Calculated properties

| compound | system | functional | remark | energy cost of moving the bound H to an interstitial site 5.5 Å into the Si when the Fermi level lies at the Si conduction band minimum (CBM) [eV] |
|---|---|---|---|---|
| Si vacancy–H complex near the Si4O5N2/Si(001) interface | Si side of interface 1, d = 1.0 Å | HSE06 | one site in one model; the defect moves or rebonds away from this site; not checked against measurements | 2.30 |